Task: estimate the PBEsol result for Ga2Al3P3Sb2 (R3m, no. 160).
Answer: lowest optical phonon at the zone centre (negative if imaginary) 36.80 cm⁻¹

Task: estimate the GW (G0W0 from HSE06) result for Li2NaInCl6 (R3, no. 146) (-2.4% biaxial strain in (10-10), no Poisson relaxation).
Answer: computed band gap 6.87 eV

Task: estimate the r²SCAN result for SrRhGa6 (P4/mmm, no. 123).
Answer: formation energy -0.50 eV per atom

Q: What does r2SCAN+SOC give for FrLiCdTeSe (C222_1, no. 20)?
A: The formation energy is -1.13 eV per atom.

Task: estimate the DD-r2SCANH result for AgScGeS4 (I-4) (on the lattice of AgAlGeS4).
Answer: computed band gap 3.08 eV

Q: What does MACE-MPA-0 (machine-learned potential) give for Y2LuCrO (P4/mmm, no. 123) (pressurized to 15 GPa)?
A: The lowest optical phonon at the zone centre (negative if imaginary) is 84.50 cm⁻¹.

Q: What does HSE06 give for BaCa3Se4 (P4/mmm, no. 123) (pressurized to 2 GPa)?
A: The computed smallest direct gap is 2.729 eV.

Task: estimate the HSE06 result for NiPtAg2O4 (P2/m, no. 10) (remark: without LO-TO splitting).
Answer: highest zone-center phonon 733 cm⁻¹